intermetallic Ta₃V₃CrGa (R3, no. 146); r2SCAN meta-GGA; transverse speed of sound in a polycrystal: 2.650 km/s; elastic Debye temperature: 358.3 K
intermetallic Co₂Pt₃Ni (P4/mmm, no. 123), Fe-for-Co substitution (Fe(Co)) (site 1 of 3), 6.25% Fe; DFT (PBEsol); density of states within about 0.4 eV of the Fermi level: 1.211 states/eV per atom; spin polarisation near the Fermi level: -42.40 %; net spin moment of the cell: 46.03 μB; largest spin moment on one atom: 2.998 μB
MoFeRhNi (I-4m2), (100) surface, 9.1 Å film; SCAN+rVV10 (remark: doubtful: it includes the strain energy of another functional's geometry); surface energy: 3.14 J/m²
Zr₃SiO (Cmcm, no. 63); DFT (PBEsol); density of states within about 0.4 eV of the Fermi level: 0.449 states/eV per atom; shear modulus (Hill average): 89.19 GPa; Young's modulus (Hill average): 227.3 GPa; Poisson's ratio (Hill average): 0.274
tetratantalum hafnium pentacarbide (I4/m, no. 87); PET-OMat-S (machine-learned potential); lowest optical phonon at the zone centre (negative if imaginary): 103.3 cm⁻¹
intermetallic Ba₂Sr₇ (P-31m, no. 162), neutral Ba vacancy defect (Vac(Ba)), 27-atom cell, Sr-rich; r2SCAN meta-GGA (remark: doubtful: the cells may be in different spin or electronic states, so their differences needn't come from the stated change); formation energy: 0.39 eV
D019 Ti₃Sn(10-11) surface, 10.3 Å film; BLYP (remark: doubtful: it includes the strain energy of another functional's geometry); surface energy: 1.31 J/m²
MoCoNi2Si5 (I-4m2), (100) surface, 7.5 Å film; r2SCAN meta-GGA; computed band gap: 0.00 eV